| compound | symmetry | method | result |
|---|---|---|---|
| VAu | C2/m | r²SCAN | electric field gradient Vzz at Au 2.55 ×10²¹ V/m²; gold electric field gradient (EFG) asymmetry parameter 0.13 |
| SrPd4Pt | Cmmm | r²SCAN | electric field gradient Vzz at Pt 8.17 ×10²¹ V/m²; platinum electric field gradient (EFG) asymmetry parameter 0.78 |
| YAuGe | P63mc | r²SCAN | electric field gradient Vzz at Au 21.6 ×10²¹ V/m²; gold electric field gradient (EFG) asymmetry parameter 0.00; magnitude of e²qQ/h at the Au site 286 MHz; maximum gold nuclear quadrupole resonance (NQR) frequency 143 MHz |
| Ba8PtAgAu2 | P2/m | r²SCAN | electric field gradient Vzz at Pt -3.88 ×10²¹ V/m²; platinum electric field gradient (EFG) asymmetry parameter 0.75; electric field gradient Vzz at Au 4.86 ×10²¹ V/m²; gold electric field gradient (EFG) asymmetry parameter 0.89 |